DFT-r2SCAN gives Al(Cu) Σ11 (113)/[1-10] symmetric tilt grain boundary, fcc Al host with Cu at the boundary (one solute atom per 0.93 nm²) (remark: not checked against measurements) a free-surface segregation energy, ΔE_seg^FS, relative to substitutional solute in bulk Al, for the lowest-energy site on either fracture surface (negative = segregation favored) of -0.02 eV.